Cd$_{2}$STe$_{3}$Zn$_{2}$ (Cmm2, orthorhombic) was studied in LDA (remark: doubtful: it includes the strain energy of another functional's geometry), where its energy relative to the composition-weighted average of Cd$_{4}$STe$_{3}$ and Zn$_{4}$STe$_{3}$ in their P$\bar{4}$3m forms equals 10.71 meV atom⁻¹.